Computed values

Compound	Symmetry	Case	Functional	Remark	Result
tetragonal tungsten bronze Ta5Ba3O15	-	(100) face, O (out of TaO2) termination above TaO (out of TaO2) and Ba	r²SCAN	-	surface energy 1.3 J/m²
hafnium silicate	I41/amd	Si-site B adjacent to Si-site Al	r²SCAN	the host may rearrange around Al_Si–B_Si(+1); Al_Si–B_Si can rearrange into a lower defect	transition level above valence band (+1/0) -0.11 eV
Cs2Ac2ZrSe6	C2/m	Mg on Ac's site	r2SCAN+rVV10 with HSE06 band edges	-	zero phonon line (electron capture at charge 0) 1.62 eV; relaxation energy (electron capture at charge 0) 0.92 eV; mean phonon energy (electron capture at charge 0) 19 meV; lower bound on the Huang Rhys factor (electron capture at charge 0) 47.9; classical barrier to nonradiative capture (electron capture at charge 0) 0.13 eV; emission peak if radiative (electron capture at charge 0) 0.69 eV
samarium iodate	P21/c	O-site F, position 4e, fractional coordinates 0.36, 0.66, 0.05, with the crystal's decomposition phases as atomic reservoirs	r2SCAN with HSE06 band edges	-	formation energy with Fermi level at valence band top (charge +1) -0.71 eV; formation energy with Fermi level at valence band top (charge -1) 4.53 eV
MgTaN2	I41/amd	(100) surface, ending in MgTaN2 over MgTaN2	r²SCAN	-	work function 2.2 eV
CaTe3O8	C2/c	Ca vacancy, in the growth that favours it most	r2SCAN with HSE06 band edges	further charges may be stable	formation energy with Fermi level in mid gap 2.06 eV
GaMg2SbN4	Pmn21	Ga antisite on the Mg site	r2SCAN with HSE06 band edges	-	transition level above valence band (+1/0) 2.61 eV; transition level below conduction band (+1/0) 0.03 eV
Al2YSi2	P-3m1	(10-10) face, Y termination above AlSi and, on the other side, AlSi termination above AlSi	r²SCAN	-	mean surface energy 1.15 J/m²; mean tensile surface stress averaged over directions 0.6 N/m
ZnSr2P2	Ibam	Zn antisite on the P site	HSE06	further charges may be stable	transition level above valence band (+3/+2) 0.09 eV; transition level below conduction band (+3/+2) 1.31 eV; transition level above valence band (+2/+1) 0.43 eV; transition level below conduction band (+2/+1) 0.97 eV; transition level above valence band (+1/0) 0.98 eV; transition level below conduction band (+1/0) 0.42 eV
CuIn0.75Al0.25Te2	I-42d	disordered solid solution	r2SCAN+rVV10	-	mixing energy 2.8 meV/atom; interaction parameter 0.060 eV per shared site; density 5.87 g/cm³; volume above Vegard's law 0.0 %
Mg2SrSb2	P-3m1	native Mg interstitial, Δμ at the growth limit of lowest defect ΔHf	r2SCAN+rVV10 with HSE06 band edges	further charges may be stable	formation energy with Fermi level in mid gap 0.96 eV
barium tetragermanate	P321	neutral Ba vacancy, barium chemical potential at its upper limit	r²SCAN	-	defect formation energy 12.2 eV
CuYCaTe2S	Cmcm	Cu_i migration, ion charge: 1, path: the easiest	HSE06 on a learned potential's paths	-	migration barrier 0.22 eV
LiTa3O8	C2/c	Ce on Li's site, in the growth that favours it most	r2SCAN with HSE06 band edges	further charges may be stable	formation energy with Fermi level at valence band top (charge +3) -10.15 eV; formation energy with Fermi level at valence band top (charge +2) -7.16 eV; formation energy with Fermi level at valence band top (charge +1) -2.54 eV
CrVO4-type indium phosphate	-	In vacancy, Δμ at the growth limit of lowest defect ΔHf	r2SCAN with HSE06 band edges	further charges may be stable	formation energy with Fermi level in mid gap 3.91 eV
AgLaCaTe3	P21/m	Te vacancy, 2e site at (0.75, 0.25, 1.0), most favorable growth conditions for the defect	r2SCAN+rVV10 with HSE06 band edges	further charges may be stable	formation energy with Fermi level in mid gap 2.37 eV
Ca4SrO5	C2/m	native Sr interstitial	r2SCAN with HSE06 band edges	further charges may be stable	unpaired electrons (charge +2) 0.00; unpaired electrons (charge +1) 1; unpaired electrons (charge 0) 0.00
chalcopyrite CuTlS2	-	(001) face, TlCu termination above 2 S and, on the other side, 2 S termination above TlCu	r²SCAN	-	mean surface energy 0.41 J/m²; mean tensile surface stress averaged over directions 0.3 N/m
RhSbSe	P213	Se-site O, Δμ at the growth limit of lowest defect ΔHf	r2SCAN with HSE06 band edges	-	formation energy with Fermi level in mid gap 1.24 eV
SnSiSe3	P21/c	native Si interstitial	r2SCAN+rVV10 with HSE06 band edges	further charges may be stable	zero phonon line (electron capture at charge +2) 1.14 eV; relaxation energy (electron capture at charge +2) 0.65 eV; mean phonon energy (electron capture at charge +2) 8 meV; lower bound on the Huang Rhys factor (electron capture at charge +2) 80.4; classical barrier to nonradiative capture (electron capture at charge +2) 0.09 eV; emission peak if radiative (electron capture at charge +2) 0.49 eV
SrVB2O6	P-1	(10-1) face, O termination above a half layer of Sr and B	r2SCAN+U	-	tensile surface stress averaged over directions 1.0 N/m
Ni4Ca4Ge3	Cmcm	(100) face, Ni4Ca4Ge3 termination above Ni4Ca4Ge3	r²SCAN	-	outer atoms move out from slab middle (Ni) -0.20 Å
Mn2Sc2O7	Fd-3m	(110) surface, ending in half a plane of O over half a plane of MnSc, half a plane of O and MnScO3	r2SCAN+U	-	moment within spheres of topmost atoms (Mn) 2.58 μB
BiSbTe3	R3m	Bi vacancy, Δμ at the growth limit of lowest defect ΔHf	r2SCAN+rVV10 with HSE06 band edges	further charges may be stable	formation energy with Fermi level in mid gap 0.25 eV
CuInSiTe4	I-4	(100) surface, ending in half a plane of Te over half a plane of Te and CuInSi	r2SCAN+rVV10	-	outer atoms move out from slab middle (Te) 0.03 Å
2H-molybdenum disulfide	P63/mmc	Mo-site Rh	r2SCAN+rVV10 with HSE06 band edges	-	unpaired electrons (charge 0) 1; unpaired electrons (charge -1) 0.00; unpaired electrons (charge -2) 1
Ba3P4	Fdd2	(100) face, P termination above P and Ba	r2SCAN+rVV10	-	theoretical gap at face 0.42 eV
Al5Ni2Ba	Immm	(100) face, Al5Ni2Ba termination above Al5Ni2Ba	r²SCAN	-	outer atoms move out from slab middle (Ba) 0.33 Å; outer atoms move out from slab middle (Ni) -0.14 Å
PtRhSr	Imma	(101) face, a half layer of Rh termination above Sr	r²SCAN	-	outer atoms move out from slab middle (Rh) -0.22 Å
LaSiBO5	P31	neutral Si vacancy, silicon chemical potential at its upper limit	r²SCAN	-	defect formation energy 11.8 eV
Zn3Pd2Ni	P4/mmm	(001) face, a half layer of Zn termination above Pd, Zn and Ni	r²SCAN	-	outer atoms move out from slab middle (Zn) -0.27 Å
AlSrSiH	P3m1	(10-10) face, Sr termination above Si, from the bulk band edges	r²SCAN	-	ionization potential 2.3 eV